{"formula": "CdPbTe2", "sg": "R3m", "xc": "MACE-MPA-0 (machine-learned potential)", "atomic volume [Å³ per atom]": 42.2}
{"formula": "AgGe", "sg": "Cmcm", "xc": "r2SCAN+D3(BJ)-ATM", "remark": "doubtful", "mean Fermi velocity ⟨vF⟩ [10⁵ m/s]": 9.562}
{"formula": "NbWSSe3", "sg": "P3m1", "xc": "r2SCAN+rVV10", "mean density of states in a window of roughly ±0.2 eV centred on EF [states/eV per atom]": 0.501}
{"formula": "HfNb2O7", "sg": "Pa-3", "case": "4 GPa", "xc": "PBEsol", "remark": "without LO-TO splitting", "top zone-centre optical mode [1/cm]": 1000}
{"formula": "YLuV2Se8", "sg": "I-4", "case": "(001) in-plane biaxial strain of -0.75%", "xc": "PET-MAD-S 1.6 (machine-learned potential)", "E_strain [meV/atom]": 0.829, "average in-plane stress (tensile positive) [GPa]": -0.716}
{"formula": "Ca2VNi2", "sg": "C2/m", "xc": "PBEsol", "magnetic moment per atom [Bohr magnetons per atom]": 0.00}
{"formula": "LuZrTi2P2", "sg": "I4mm", "xc": "PBEsol", "ΔHf [eV/atom]": -1.22}
{"formula": "CdZnSSe", "sg": "Pmm2", "xc": "MACE-MPA-0 (machine-learned potential)", "atomic volume [Å³ per atom]": 24.8}
{"formula": "Pb5SnSe6", "sg": "P-3m1", "xc": "optB88-vdW", "calculated VBM–CBM gap [eV]": 0.24}
{"formula": "HgCd3Te4", "sg": "Amm2", "case": "on the lattice of HgZn3Te4", "xc": "PBEsol", "remark": "without LO-TO splitting", "top zone-centre optical mode [1/cm]": 202}
{"formula": "β-platinum dioxide", "case": "uniaxially strained by -3% along [001]", "xc": "SG4", "remark": "without LO-TO splitting", "top zone-centre optical mode [1/cm]": 709, "experiment": "unstrained PtO2 (α, P-3m1): highest zone-centre phonon 560 cm⁻¹ (Eg, highest of Raman-active modes only, Raman scattering)"}
{"formula": "RuNi", "sg": "R-3m", "xc": "HSE06", "remark": "without LO-TO splitting", "top zone-centre optical mode [1/cm]": 205}
{"formula": "KNaC2N2", "sg": "Pmc21", "xc": "PBEsol", "static dielectric constant": 3.0}
{"formula": "HfZnNi", "sg": "I4mm", "xc": "r2SCAN", "ρλ perpendicular to the c-axis [10⁻¹⁶ Ω m²]": 18.68, "ρλ product along [001] [10⁻¹⁶ Ω m²]": 27.86}
{"formula": "Ag2CdGeS2Se2", "sg": "Fmm2", "case": "in the Ag2CdSiS2Se2 lattice", "xc": "Hartree-Fock", "calculated VBM–CBM gap [eV]": 7.56}
{"formula": "Mg3Ni4Pd2Sb3", "sg": "Imm2", "xc": "PBEsol", "B0 [GPa]": 120}